Compound, Case, Functional, Remark, Energy to split into adsorbed clusters of 3 and 2 atoms [eV]
Fe_5 cluster on β-Si3N4(10-10) with 4.5 NH2 and 4.5 NH groups per nm², "most stable cluster geometry obtained, surface reaction not included", r²SCAN+rVV10, this method missed its lab check; rests on an intact structure that is metastable against reacting with the surface, 3.70
cluster of 5 tantalum atoms on adsorbate-free CoSi2(111) whose surface is a Si-Co-Si trilayer, "most stable cluster geometry obtained, surface reaction not included", r²SCAN+rVV10, "this method missed its lab check; a larger cell may hold a lower, longer shape; rests on an intact structure that is metastable against reacting with the surface", 0.05